Computed values

[r2SCAN meta-GGA] C segregated to the coincidence interface between Ir(111) and Ti(0001), minimum-energy site, one solute / 1.02 nm², 16:13 surface supercell match, θ = 13.9°, Ti strains 2.7% and 2.7% (remark: an idealized interface, with no sites tried inside the Ti; the interface's composition is only metastable; a lower structure may exist): distance from the C solute to the nearest Ti atom = 1.99 Å, distance from the C solute to the nearest Ir atom = 2.21 Å, Voronoi volume of the C solute = 9.7 Å³